First-principles data

[transition-state theory on ωB97M-V//r²SCAN+rVV10] amorphous SiO2 slab with a surface OH density of 4.1 nm⁻² after a single ligand exchange between Mo(NMe2)4 and O-H* giving O-Mo(NMe2)3* and Me2NH, reaction Mo(NMe2)3* + H2 → MoH(NMe2)2* + HNMe2, 1.45 nm² supercell, gas pressure 10 Pa (remark: not checked against measurements; a structure isn't fully relaxed; one patch of a glass that a learned potential made; the adsorbed molecule has a nearly broken bond; the slab has a lower form): log10 of the net rate per site in s⁻¹ at 150 °C, ignoring competing reactions = -8.8, log10 of the net rate per site in s⁻¹ at 250 °C, ignoring competing reactions = -6.6, log10 of the net rate per site in s⁻¹ at 350 °C, ignoring competing reactions = -5.1, log10 of the net rate per site in s⁻¹ at 450 °C, ignoring competing reactions = -4.0